Computed values

When cobalt aluminide [No. 221] (under (110)[1$\bar{1}$1] shear, all other stress components relaxed) is calculated with PBEsol, the shear stress based on instantaneous area at a shear strain γ of 1.4% is 1.38 GPa, the shear stress based on instantaneous area at a shear strain γ of 3.5% is 3.31 GPa, the shear stress based on instantaneous area at a shear strain γ of 7% is 6.10 GPa, the shear stress based on instantaneous area at a shear strain γ of 10.5% is 8.56 GPa, the shear stress based on instantaneous area at a shear strain γ of 14% is 10.6 GPa and the shear stress based on instantaneous area at a shear strain γ of 17.5% is 12.0 GPa.
When niobium disilicide [No. 180] (C40-type structure, fully relaxed shear deformation in the (0001)[01$\bar{1}$0] system) is calculated with r2SCAN, the shear stress based on instantaneous area at a shear strain γ of 24.5% is 19.0 GPa.
We ran r2SCAN on ruthenium monosilicide [No. 221] ((110)[001] shear at a constant hydrostatic pressure of 4 GPa, other stress components relaxed, stress and strain relative to the hydrostatic state) (remark: past the first instability in r2SCAN) and found that its shear stress based on instantaneous area at a shear strain γ of 14% is 13.9 GPa, its shear stress based on instantaneous area at a shear strain γ of 17.5% is 16.4 GPa, its shear stress based on instantaneous area at a shear strain γ of 21% is 17.8 GPa, its shear stress based on instantaneous area at a shear strain γ of 24.5% is 18.4 GPa, its shear stress based on instantaneous area at a shear strain γ of 28% is 18.6 GPa and its shear stress based on instantaneous area at a shear strain γ of 31.5% is 18.5 GPa.
When LiF [Fm-3m] (in shear on (110) along [1-10], other stresses relaxed) is calculated with r2SCAN, the shear stress based on instantaneous area at a shear strain γ of 1.4% is 0.66 GPa, the shear stress based on instantaneous area at a shear strain γ of 3.5% is 1.65 GPa, the shear stress based on instantaneous area at a shear strain γ of 7% is 3.27 GPa and the shear stress based on instantaneous area at a shear strain γ of 10.5% is 4.60 GPa.
We ran r2SCAN on aluminum arsenide [No. 216] (under (001)[110] shear, all other stress components relaxed) and found that its shear stress based on instantaneous area at a shear strain γ of 21% is 10.8 GPa, its shear stress based on instantaneous area at a shear strain γ of 24.5% is 12.0 GPa, its shear stress based on instantaneous area at a shear strain γ of 28% is 12.9 GPa, its shear stress based on instantaneous area at a shear strain γ of 31.5% is 13.3 GPa, its shear stress based on instantaneous area at a shear strain γ of 35% is 13.3 GPa and its shear stress based on instantaneous area at a shear strain γ of 38.5% is 11.5 GPa.
We ran PBEsol on BaF2 [Fm-3m] (fluorite-type structure, in shear on (001) along [110], other stresses relaxed) (remark: past the first instability in r2SCAN) and found that its shear stress based on instantaneous area at a shear strain γ of 24.5% is 4.83 GPa, its shear stress based on instantaneous area at a shear strain γ of 28% is 4.93 GPa, its shear stress based on instantaneous area at a shear strain γ of 29.8% is 4.84 GPa and its shear stress based on instantaneous area at a shear strain γ of 31.5% is 4.67 GPa.
When dinickel silicide [No. 62] (structure type Co$_2$Si, b < a < c, shear plane (101), shear direction [010], all other σ$_{ij}$ = 0) is calculated with PBEsol, the shear stress based on instantaneous area at a shear strain γ of 17.5% is 8.44 GPa and the shear stress based on instantaneous area at a shear strain γ of 21% is 8.05 GPa.
We ran r2SCAN on beryllium selenide [No. 216] (under (111)[$\bar{1}$$\bar{1}$2] shear, all other stress components relaxed) and found that its shear stress based on instantaneous area at a shear strain γ of 21% is 11.5 GPa, its shear stress based on instantaneous area at a shear strain γ of 24.5% is 13.2 GPa, its shear stress based on instantaneous area at a shear strain γ of 28% is 14.2 GPa, its shear stress based on instantaneous area at a shear strain γ of 29.8% is 14.3 GPa, its shear stress based on instantaneous area at a shear strain γ of 30.6% is 14.1 GPa and its shear stress based on instantaneous area at a shear strain γ of 31.5% is 12.8 GPa.